DFT results

ordered CuFeSe0.5S1.5 (C2) was studied in r2SCAN+rVV10, where its magnetic moment per atom equals 0.00 Bohr magnetons per atom.

KAgF4 (potassium tetrafluoroargentate(III)) (C2/m) was studied in HSE06, where its calculated E_gap equals 3.96 eV.